Computed values

r2SCAN ΔSCF on r2SCAN+rVV10 geometries gives an F atom (bonded to O of the surface; accepting an H bond from O) of reacted F2 (split into FHO (with OH from the slab, with no bond to the surface) and F (on Si)) on α-quartz SiO2(0001) surface at a geminal hydroxyl coverage of 9.7 nm⁻² (0.70 nm⁻² coverage) (remark: not checked against measurements; other products may be lower; less sure, as electrons probably drifted into a level that the hole pulls down) a F 1s binding energy shift relative to F bonded to F in gas-phase F2 of -3.87 eV and a F 1s final-state shift with respect to F bound to F in gas-phase F2 of -2.62 eV.